r2SCAN+rVV10 predicts that the reaction W(CO)6 → W(CO)5* + CO* (dissociative adsorption) on bare Re(0001) (1.05 nm² cell) (remark: the saddle may be that of another motion) has a q_Bader of the reacting W atom at the TS of 1.52 e and a q_Bader of the reacting C atom at the TS of 0.22 e.